First-principles data

[r2SCAN] Cu2Pd3AgTa2 [I4/mmm, tetragonal]: formation energy = -0.13 eV atom⁻¹
[PBEsol] (10-11)-oriented Sn3AgAu3 surface [R-3, rhombohedral], 12.9 Å thick film: vacuum work function = 4.30 eV
[PBEsol] Mo3Ge4Si2 [C2/m, monoclinic], gallium incorporated on the germanium sublattice (next to 3 Ge, 5 Mo and 2 Si), 1 of 12 replaced: ΔE_sub = -0.01 eV
[PBEsol] AgLi2AsSe2S2 [Fmm2, orthorhombic]: formation energy = -0.52 eV atom⁻¹
[PBEsol+DMFT] orthorhombic zinc silicon nitride [Pna21, orthorhombic], nickel incorporated on the zinc sublattice, 1 of 8 replaced: maximum PM-phase persistent d-shell moment = 1.858 Bohr magnetons, maximum instantaneous local moment of a d shell = 1.905 Bohr magnetons
[HSE06] (100)-oriented ordered Cd0.2Hg0.8Te surface [Imm2, orthorhombic], 6.9 Å thick film (remark: doubtful: the cells may differ in a second way, such as a distortion that only some of them made, so their differences needn't come from the stated change): calculated E_gap = 1.53 eV [lab value: bulk Cd0.2Hg0.8Te (alloy, F-43m): band gap 0.16 eV (298 K, optical absorption)]
[r2SCAN] SbTeSe [P-1] (remark: doubtful): mean atomic volume = 31.8 Å3/atom
[HSE06] (110)-oriented PdRu2Hf3 surface [P4/mmm, tetragonal], 9.0 Å thick film: calculated E_gap = 0.00 eV
[N12] NiAu2 [I4/mmm], Ag substituting for Au, 1 in 18 (remark: doubtful: it includes the strain energy of another functional's geometry): ΔE_sub = 0.07 eV
[r2SCAN] PtZr2Si2 [Immm, orthorhombic]: length of lattice vector a = 3.798 Å, b-axis length = 5.389 Å, unit-cell parameter c = 8.265 Å
[PET-OMat-S (machine-learned potential)] Al6Cu2Mo3Nb [P3m1, trigonal]: mean atomic volume = 14.5 Å3/atom
[r2SCAN] Ag7Cu3 [P4/mmm], (110) surface, 8.1 Å film: γ_surf = 1.15 J/m²
[PBEsol+DMFT] AuNi3C [Pm-3m, cubic]: maximum PM-phase persistent d-shell moment = 0.177 Bohr magnetons, maximum instantaneous local moment of a d shell = 1.059 Bohr magnetons
[SevenNet-0 (machine-learned potential)] Mg2CuGaS4 [I-42m], As substituting for S, 1 in 16: ΔE_sub = 1.97 eV
[HSE06] (11-20)-oriented magnesium zirconate surface [R-3, rhombohedral], 8.0 Å thick film: ionization potential = 7.32 eV
[PBEsol] Ca3YPt4 [I4/mmm], neutral Ca vacancy (8-fold site), 32-atom cell: density of states within about 0.4 eV of the Fermi energy = 0.309 states/eV per atom
[HSE06] (001)-oriented SrGeN2 surface [P21/c, monoclinic], 5.2 Å thick film: conduction band minimum below the vacuum level = 1.55 eV
[r²SCAN+SOC] (110)-oriented PdRb2F3Cl surface [Amm2, orthorhombic], 3.5 Å thick film: ionization potential = 5.14 eV
[WC] (001)-oriented dibarium silicide surface [Pnma, orthorhombic], 10.0 Å thick film: calculated E_gap = 0.15 eV
[PBEsol] (100)-oriented Pt5Rh2 surface [C2/m, monoclinic], 8.6 Å thick film: γ_surf = 2.53 J/m²
[r2SCAN] TaLi7O6 [R3, rhombohedral], iridium incorporated on the tantalum sublattice, 1 of 4 replaced: net μ_spin per cell = 2 Bohr magnetons, largest on-site spin moment = 0.988 Bohr magnetons
[r²SCAN-L] In5IrZr [P4/mmm, tetragonal], neutral missing zirconium atom, relative to the pure elements, supercell of 28 atoms (remark: doubtful: it includes the strain energy of another functional's geometry): formation energy = 0.15 eV
[r²SCAN+SOC] (110)-oriented SnGa2Te surface [I-42d, tetragonal], 13.1 Å thick film (remark: doubtful: it includes the strain energy of another functional's geometry): γ_surf = 0.50 J/m²
[optB88-vdW] K2CsOCl [P4/mbm, tetragonal]: compression modulus = 23 GPa